DFT results

Q: What does r²SCAN give for Mg$_2$CdZnS$_4$ (Cm)?
A: The static dielectric constant is 7.5.

Q: What does r²SCAN give for Cd2HgSSe2 (Cmc21) (remark: doubtful)?
A: The static dielectric constant is 12.8.

Q: What does PBEsol give for Zn$_4$SnSiO$_8$ (I$\bar{4}$)?
A: The static dielectric constant is 12.7.

Q: What does PBEsol give for KAgC$_2$ (P4/mmm) (remark: doubtful: it relaxed to a cell whose proportions differ from the given one's by over 8%)?
A: The static dielectric constant is 5.9.

Task: estimate the r²SCAN result for Mg$_4$Zn$_4$S$_7$Se (P3m1).
Answer: static dielectric constant 7.6

Task: estimate the r²SCAN result for K2YO6Br (Fm-3m).
Answer: static dielectric constant 15.9

Q: What does r²SCAN give for BeCdGeS3O (P1)?
A: The static dielectric constant is 9.4.

Task: estimate the PBEsol result for K$_4$Li$_4$TeSe$_3$ (Pm).
Answer: static dielectric constant 10.4

Task: estimate the r2SCAN+D3(BJ)-ATM result for Mg2SiO4 (I-42d) (at 6 GPa).
Answer: static dielectric constant 7.6
Experiment gives Mg2SiO4 (forsterite, Pnma) at ambient pressure a static permittivity of 6.5 (ceramic, at 1 MHz).

Task: estimate the r²SCAN result for RbKBr$_2$ (Fm$\bar{3}$m).
Answer: static dielectric constant 7.7

Task: estimate the r²SCAN result for yttrium sulfofluoride (Pnma) (-3% biaxial strain in the (001) plane, other dimensions held).
Answer: static dielectric constant 10.7

Task: estimate the r²SCAN result for KGaSe2 (I-42d).
Answer: static dielectric constant 10.1

Q: What does PBEsol give for MgZn$_2$CdS$_2$Se$_2$ (Pm)?
A: The static dielectric constant is 9.2.

Task: estimate the PBEsol result for vacancy-ordered double perovskite cesium hexabromohafnate.
Answer: static dielectric constant 7.4

Task: estimate the r2SCAN+D3(BJ) result for BaMgBiF (P4/nmm) (+2% biaxial strain in the (001) plane).
Answer: static dielectric constant 15.8

Q: What does PBEsol give for B$_3$N$_2$P (I$\bar{4}$m2)?
A: The static dielectric constant is 9.9.

Q: What does r²SCAN give for ScBrI2 (P21/m)?
A: The static dielectric constant is 6.9.

Task: estimate the r²SCAN result for Y$_2$AlInO$_6$ (P2$_1$/c).
Answer: static dielectric constant 18.3

Task: estimate the r2SCAN+D3(BJ) result for K2NaLiSSe (Pmm2).
Answer: static dielectric constant 8.7

Task: estimate the r²SCAN result for Sr$_3$SSe$_2$ (P$\bar{3}$m1) (at 0.5 GPa).
Answer: static dielectric constant 10.3

Task: estimate the r²SCAN result for Na$_2$SrPbBr$_6$ (R3).
Answer: static dielectric constant 8.3

Q: What does PBEsol give for CsKRb$_2$Mg$_4$P$_4$ (I4mm)?
A: The static dielectric constant is 11.5.

Q: What does r²SCAN give for RbGeH$_2$ (C2)?
A: The static dielectric constant is 5.4.

Q: What does r²SCAN give for AgCuAl$_2$Te$_4$ (I$\bar{4}$) (+3% biaxial strain in the (100) plane)?
A: The static dielectric constant is 10.2.